DFT results

GGA-PBEsol gives ditantalum nitride (Ta2N) (P-31m, no. 162) a DOS within ~0.2 eV of E_F of 0.334 states/eV per atom.

PET-OMAD-S (machine-learned potential) predicts that the V-Cu-Al compound V2CuAl (I4/mmm, no. 139) (remark: without LO-TO splitting) has a highest Γ-point phonon frequency of 371 1/cm.